First-principles data

With hybrid DFT (HSE06), we obtain for the point defect V_Cu^0 (site 5 of 5) in Cu8AgNiPt2 (space group P2/m) (24 atoms/cell) a density of electronic states g(E) within roughly 0.4 eV on either side of the Fermi level of 0.279 states/eV per atom.